The etch step (*O)2SiF2 + H2O(g) → (*O)SiF2(OH) + *OH (H2O breaking the Si-O back bond) on amorphous SiO2 surface with 4.1 fluorine atoms per square nanometer (Si site, starting coordination 2 F (1.56, 1.58 Å) + 2 O (1.60, 1.61 Å), rupture of the 1.61 Å bond, lateral cell area 1.45 nm²) was studied in rev-vdW-DF2//r2SCAN+rVV10 (remark: r2SCAN+rVV10 missed its lab check on barriers; one patch of a glass that a learned potential made; one site of one small amorphous model; the surface is metastable, as it has a lower form), where its forward barrier from the adsorbed state equals 1.09 eV, its transition state energy ETS referenced to the free reactants equals 0.78 eV, its reverse activation energy equals 0.83 eV and its largest energy rise from any state to a later one on the reaction profile (overall barrier) equals 1.09 eV.
The reaction Si-H* + Ru(dmbd)(CO)3 → Si-Ru(CO)3(dmbd·H)* (Ru(dmbd)(CO)3 = tricarbonyl(2,3-dimethylbutadiene)ruthenium) on Si(100)-(2×1), with one H on each dimer atom (1.18 nm² cell) was studied in optB88-vdW//r2SCAN+rVV10 (remark: r2SCAN+rVV10 missed its lab check on barriers; the saddle may be that of another motion), where its activation energy Ea referenced to the adsorbed state equals 1.38 eV and its ΔETS (vs. separated reactants) equals 0.65 eV.